DFT results

According to r²SCAN+rVV10, the reaction Si2H6(g) → SiH3* + SiH3* (dissociative adsorption) at two neighbouring rebonded atoms at a step's foot (bare Si and bare Si) on stepped silicon (001)-(2×1) surface, rebonded SB edge structure, all other surface sites capped by H (4.73 nm² cell) has a bond length r(Si–Si) in the reaction product (shorter of two bonds created) of 2.34 Å and a bond length r(Si–Si) in the reaction product (longer of two bonds created) of 2.35 Å.